ruthenium nickel silicide RuNiSi, (001) slab, around 10 Å in thickness, indices relative to the ordered structure's axes, outermost Ni exchanged for Co by r²SCAN -> density of states within about 0.2 eV of the Fermi level 0.640 states/eV per atom, spin polarisation near the Fermi level -12.44 %, largest spin moment on one atom 1.880 μB
Ti3CN2(010) surface (Cmcm), 12.7-Å-thick slab by GGA-PBEsol -> density of states within about 0.2 eV of the Fermi level 0.357 states/eV per atom
CuSbS2 (C2/c) by LDA -> density of states within about 0.2 eV of the Fermi level 0.211 states/eV per atom
TiIr2RhAl4 (R-3m), (11-20) surface, 8.5 Å film by GGA-PBEsol (remark: not the ground state) -> density of states within about 0.2 eV of the Fermi level 0.591 states/eV per atom
Ba3Pd7In2 intermetallic (C2/m), (100)-oriented surface, 4.7-Å-thick slab by AM05 -> density of states within about 0.2 eV of the Fermi level 0.424 states/eV per atom
MgScGa intermetallic (P-62m), (10-10)-oriented surface, 18.1-Å-thick slab by GGA-PBEsol -> density of states within about 0.2 eV of the Fermi level 0.564 states/eV per atom
Cu5In intermetallic (Cmmm), (100)-oriented surface, 7.6-Å-thick slab by HSE06 (remark: doubtful) -> density of states within about 0.2 eV of the Fermi level 0.260 states/eV per atom
nickel boride Ni3B (Cmcm), (100)-oriented surface, 4.1-Å-thick slab by HSEsol -> density of states within about 0.2 eV of the Fermi level 0.404 states/eV per atom
PdAg4Sn intermetallic, (100) slab, around 9 Å in thickness, indices relative to the ordered structure's axes, outermost Ag exchanged for Ni by TM -> density of states within about 0.2 eV of the Fermi level 0.636 states/eV per atom
Zr4AgZn intermetallic (P4/mmm), (101)-oriented surface, 9.4-Å-thick slab by BEEF-vdW -> density of states within about 0.2 eV of the Fermi level 1.147 states/eV per atom
RhPd4 intermetallic (R-3m), (10-11)-oriented surface, 9.4-Å-thick slab by GGA-PBEsol -> density of states within about 0.2 eV of the Fermi level 2.005 states/eV per atom
NiAu2In intermetallic (I4/mmm) by r²SCAN -> density of states within about 0.2 eV of the Fermi level 0.464 states/eV per atom, mean Fermi velocity 8.208 10⁵ m/s